* YNbSi (No. 129): HISS bulk modulus 113 GPa